First-principles data

Formula, System, Theory, Remark, Lowest principal value of the saddle's elastic dipole less the ground state's orientation average (positive if it expands the crystal) [eV], Middle principal value of the saddle's elastic dipole less the ground state's orientation average (positive if it expands the crystal) [eV], Highest principal value of the saddle's elastic dipole less the ground state's orientation average (positive if it expands the crystal) [eV]
c-silicon, "In_i migration, path: the lowest for long-range travel, charge +1", DFT (PBEsol), a rival form or path lies close; the same calculation in r2SCAN missed its lab check, -4.1, -0.8, 9.2